First-principles data

formula, case, theory, mean BEC of La [e], mean BEC of Hf [e], mean BEC of Zr [e], mean BEC of Ce [e], mean BEC of O [e]
"La,Ce-codoped m-Hf0.5Zr0.5O2 (P21/c), 6.25% La and 3.12% Ce per cation site, compensating V_O on 1.56% of O sites", "unstressed, disorder represented by a single Zr15Hf14La2CeO63 quasirandom cell", r²SCAN+rVV10, 4.29, 5.18, 5.26, 5.47, -2.63